Simulation summary

C₁₁H₁₄CuN₄O₇ [P1̄]
functional: r2SCAN+rVV10
3d-projected electron count per Cu site in the occupied bands: 9.3
copper 3d band centre (filled states only, valence band top at zero): -2.14 eV
2p-projected electron count per C site in the occupied bands: 2.5
carbon 2p band centre (filled states only, valence band top at zero): -5.56 eV
2p-projected electron count per O site in the occupied bands: 4.9
oxygen 2p band centre (filled states only, valence band top at zero): -3.61 eV